Calculated properties

Within r²SCAN, the mercury tungsten oxide HgWO4 in C2/c (at T = 300 K) is found to have a frequency below which heat is carried (50%) of 42 cm-1 and a frequency below which heat is carried (90%) of 272 cm-1.

Within HSE06 + spin-orbit coupling, IrAsS4 in C2/m is found to have a undoped Seebeck coefficient with scattering by density of states (600 K) of -760 μV/K and a undoped Seebeck coefficient with scattering by density of states (900 K) of -503 μV/K.

Within r²SCAN, GdB3O6 in C2/c (at T = 600 K) is found to have a frequency below which heat is carried in 100 nm grains (50%) of 285 cm-1 and a frequency below which heat is carried in 100 nm grains (90%) of 868 cm-1.

Electrons in silver cadmium gallium sulfide AgCd2GaS4 in Pmn21 was studied in r2SCAN + spin-orbit coupling, where its highest power factor over relaxation time (300 K) equals 1.7 ×10¹⁰ W/(m K² s), its highest power factor over relaxation time (600 K) equals 4.5 ×10¹⁰ W/(m K² s) and its highest power factor over relaxation time (900 K) equals 8.1 ×10¹⁰ W/(m K² s).

In2SbP in I-42d was studied in r2SCAN+rVV10 and r2SCAN (remark: signs depend on the cell's orientation), where its piezoelectric stress coefficient (e14) equals 0.07 C/m² and its piezoelectric stress coefficient (e36) equals 0.09 C/m².

LiNbO3-type FeScO3 in R3c was studied in r2SCAN+U and HSE06 (remark: signs depend on the cell's orientation), where its piezoelectric stress coefficient (e15) equals -0.45 C/m², its piezoelectric stress coefficient (e22) equals -0.10 C/m², its piezoelectric stress coefficient (e31) equals -0.57 C/m² and its piezoelectric stress coefficient (e33) equals -1.35 C/m².

Within r2SCAN+rVV10, 1T-CrSe2 is found to have a percent change of axes for 1 percent of volume (a) of 0.19 and a percent change of axes for 1 percent of volume (c) of 0.61.

Within HSE06 + spin-orbit coupling, electrons in magnesium cadmium telluride MgCd4Te5 in I-4m2 is found to have a highest power factor over relaxation time (300 K) of 1.4 ×10¹⁰ W/(m K² s), a highest power factor over relaxation time (600 K) of 3.7 ×10¹⁰ W/(m K² s) and a highest power factor over relaxation time (900 K) of 6.5 ×10¹⁰ W/(m K² s).